DFT results

With GGA-PBEsol, we obtain for CdSnMgO3 (Pmm2) a formation energy from the elements of -1.50 eV atom⁻¹.
With GGA-PBEsol, we obtain for ScCd$_4$ (I4/m) (uniaxial strain ∥ [001]: -1%) a calculated VBM–CBM gap of 0.00 eV.